Simulation summary

| formula | case | method | remark | result |
|---|---|---|---|---|
| Sb-on-Si substitution at the coincidence heterointerface of Pnma NiSi(010) and WC-prototype TaN(0001) with Ta termination | solute replacing Si, d = 3.0 Å from the interface plane, solute density 1/1.42 nm⁻², coincidence cell 5:19, twist 7.4°, ε(TaN) = 3.5%, -3% | r2SCAN meta-GGA | not checked against measurements; an idealized interface, with no sites tried inside the TaN | E_seg vs. substitutional solute in bulk NiSi (E_seg < 0: segregation favored) -0.42 eV |
| Mn_Si at the (101) twin boundary of MnP-type NiSi | area per solute atom of 1.01 nm² | r2SCAN meta-GGA | not checked against measurements | segregation energy at the most stable site, relative to a substitutional site in bulk NiSi (negative = favorable segregation) -0.38 eV |